- LiFeGeO4 [R3]: derived from the RPA on the spins' coupling (on r²SCAN+U's orbitals) (remark: too small to rank the orders) RPA stabilization energy of the lowest antiferro- or ferrimagnetic order over FM 4 meV per magnetic atom